Calculated properties

C10H28N32O8 [#2] by r2SCAN+rVV10 shifted to the HSE06 gap -> direct absorption onset at α = 1 μm⁻¹ 3.49 eV, theoretical offset of the absorption onset above the band gap 0.04 eV, direct absorption onset at α = 10 μm⁻¹ 4.28 eV, direct-transition absorption coefficient α(589 nm) 0.00 per μm, theoretical maximum power conversion efficiency of a 0.5 μm thick solar cell from direct absorption 0.8 %
NiAl2S4 [#91] by DFT-r2SCAN -> largest sphere-integrated spin magnetic moment 1.41 μB, energy difference E_non-AM − E_AM between the most stable non-altermagnetic and altermagnetic orders -28 meV per magnetic atom
ScTi2Ni4Ge4 [Immm] by DFT-r2SCAN -> average QTAIM atomic volume of Sc 11.1 Å³, average QTAIM atomic volume of Ti 10.4 Å³, average QTAIM atomic volume of Ni 13.1 Å³, average QTAIM atomic volume of Ge 17.6 Å³
BaSrMgAsP [#36] by r2SCAN+rVV10 -> P 3p electron count per atom (filled states) 5.0, band center ε_3p − E_VBM of occupied P states -1.28 eV
Y3Rh6Si5 [#59] by DFT-r2SCAN -> average partial charge on yttrium by Bader partitioning 1.77 e, average partial charge on rhodium by Bader partitioning -1.10 e, average partial charge on silicon by Bader partitioning 0.26 e
Ca3PdAl3Si2 [#189] by DFT-r2SCAN -> partial DOS of Ca 3d states at E_F per eV and Ca atom 0.31, partial DOS of Pd 4d states at E_F per eV and Pd atom 0.086, partial DOS of Al 3p states at E_F per eV and Al atom 0.36, partial DOS of Si 3p states at E_F per eV and Si atom 0.35
Ba2OTe [#63] by r2SCAN+rVV10 -> NN Ba–O separation 2.56 Å, NN Ba–Te separation 3.55 Å
Zr4AuGeC2 [P-6m2] by DFT-r2SCAN -> unscreened intraband plasma energy 3.39 eV, lowest principal unscreened plasma frequency 1.95 eV, lowest plasmon energy 16.49 eV, solar absorptivity of the opaque material 45 %, visible light transmittance of a 10 nm film 25 %, width of the hyperbolic region 0.00 eV
ScRhIn [#62] by DFT-r2SCAN -> ε″ (interband, 0.5 eV) 56, ε″ (interband, 0.75 eV) 45, ε″ (interband, 1 eV) 34, ε″ (interband, 1.25 eV) 27, ε″ (interband, 1.5 eV) 24, ε″ (interband, 2 eV) 23
Zn4Ga5Al2 [#12] by DFT-r2SCAN -> NN Zn–Ga separation 2.53 Å, Zn–Zn nearest-neighbor distance 2.57 Å, NN Zn–Al separation 2.62 Å
TlSr2OsO6 [#1] by DFT-r2SCAN -> total spin moment (SOC included) 0.94 μB per formula unit
CaFeSi3 [#107] by DFT-r2SCAN -> Fe 3d electron count per atom (filled states) 7.2, occupied Fe 3d band centre relative to E_F -1.64 eV, Si 3p electron count per atom (filled states) 3.0, occupied Si 3p band centre relative to E_F -3.59 eV